First-principles data

compound; system; method; remark; (+2/+1) charge transition level above the a-In₃GaZn₂O₈ VBM [eV]; (+1/0) charge transition level above the a-In₃GaZn₂O₈ VBM [eV]
interstitial N near the interface of amorphous HfO2 on amorphous In3GaZn2O8; 0.6 Å into the amorphous In3GaZn2O8 from interface 2, bonded to 2 O at charge +3, bonded to 2 Hf + 1 In + 1 O at charge -1; HISS; "one site in one model; the glass itself may hold the carrier; includes a wider rearrangement of the stack; not converged with the cell's size; the same calculation in HSE06 missed its lab check"; 2.39; 2.66